DFT results

Calculations on Sr₄HfPbO₈ (P2/m) (shear strain of +6.75% between the [001] and [010] directions) with r2SCAN+SOC yield a calculated smallest direct gap of 2.372 eV. Calculations on BaAg₂P₄ (Fddd) with MS1 yield a calculated smallest direct gap of 0.878 eV. Calculations on SrAlGaB2O7 (R3) with HSE06 yield a calculated smallest direct gap of 6.125 eV. With AM05, we obtain for CaCN₂ (P6₃/mmc) a calculated smallest direct gap of 3.725 eV. With WC, we obtain for GaB₄P₄Sb (I4̄) a calculated smallest direct gap of 1.620 eV. Calculations on SnCaF₄ (P4/mmm) with PBEsol yield a calculated smallest direct gap of 3.801 eV. Calculations on BeZnSi2P4 (I-4) with DD-PBE0+SOC yield a calculated smallest direct gap of 1.860 eV. With r²SCAN, we obtain for K₂AuCuS₂ (C2/m) a calculated smallest direct gap of 1.669 eV. With HSE06, we obtain for Cs₂TeBr₃Cl₃ (Cm) a calculated smallest direct gap of 3.285 eV, a hole mass (harmonic mean over directions) of 1.638 m_e, a shear modulus (Hill average) of 4.60 GPa, a Young's modulus (Hill average) of 11.64 GPa, a Poisson's ratio (Hill average) of 0.264 and a longitudinal speed of sound in a polycrystal of 1.978 km/s. With HISS, we obtain for Sc₂H₂IBr₃ (P3m1) a calculated smallest direct gap of 3.470 eV. With HSE06, we obtain for CsRb₂Au₃Bi₂ (R3̄m) a calculated smallest direct gap of 1.571 eV. With HSE06, we obtain for HgS (R3m) a calculated smallest direct gap of 0.439 eV. Experimentally, HgS (P3121) has a band gap of 2.0 eV (red form). With r²SCAN, we obtain for Pb₄Sn₂S₃Se₃ (C2/m) a calculated smallest direct gap of 0.245 eV. Calculations on Ag2ZnSiSe4 (I-42m) (on the lattice of Ag2ZnSiS4) with B3PW91 yield a calculated smallest direct gap of 2.246 eV. Calculations on Mg₆HgO₇ (Immm) with HSE06 yield a calculated smallest direct gap of 3.216 eV. With HISS+SOC, we obtain for CaAcGaO₄ (I4mm) a calculated smallest direct gap of 5.663 eV. Calculations on CuCN (P6mm) (constrained to the AuCN lattice) with evGW0@r2SCAN yield a calculated smallest direct gap of 2.872 eV. Calculations on ZnTiO₃ (Cmc2₁) (+3% axial strain along [010] at fixed cross-section) with HSE06 yield a calculated smallest direct gap of 4.071 eV. Experiment gives unstrained ZnTiO3 (R-3) a band gap of 3.1 eV. With DD-r2SCANH, we obtain for SbS₂ (C2/m) (-0.5% (001) biaxial strain) a calculated smallest direct gap of 1.288 eV. With PBEsol, we obtain for Sr₂SnO₂SeS (Cm) (+0.5% (100) biaxial strain) a calculated smallest direct gap of 2.044 eV. Calculations on BaSrMgB₂S₆ (Cm) (-1% (100) biaxial strain) with r2SCAN+D3(BJ)-ATM yield a calculated smallest direct gap of 2.071 eV. With HSEsol, we obtain for Au3PSe4 (Pmn21) a calculated smallest direct gap of 1.246 eV. With HSE06, we obtain for MgGa₄P₄S (R3m) (constrained to the CdGa₄P₄S lattice) a calculated smallest direct gap of 2.090 eV. With HSE06, we obtain for GaAl₂P₂Sb (I4̄m2) (uniaxially strained by -1.2% along [001]) a calculated smallest direct gap of 1.767 eV. With B1WC, we obtain for β-Al2TiO5 (Cmcm) (+2.4% uniaxial strain along [010]) a calculated smallest direct gap of 4.793 eV. With HSE06, we obtain for Si₂N₂O (Cmc2₁) a calculated smallest direct gap of 6.644 eV. Calculations on YLiS₂ (P2/m) with PBEsol yield a calculated smallest direct gap of 2.149 eV. Calculations on Sc2ZnO4 (R3m) with HSE06 yield a calculated smallest direct gap of 4.724 eV. Calculations on Ca2AsPS6 (R3) (-1% biaxial strain in the (0001) plane) with HSE06+D3 yield a calculated smallest direct gap of 3.569 eV, an energy relative to the unstrained cell of 1.502 meV/atom and a mean in-plane stress, positive in tension of -0.869 GPa. With DD-PBE0, we obtain for SrBeSbH (P3m1) (-3% uniaxial strain along [0001]) a calculated smallest direct gap of 2.684 eV. With BEEF-vdW, we obtain for RbHS (Cmcm) (at 3 GPa, started as Ama2) a calculated smallest direct gap of 3.436 eV. Calculations on ordered Sb₂Te₀.₅Se₂.₅ (Cm) with r2SCAN+D3(BJ) yield a calculated smallest direct gap of 0.293 eV.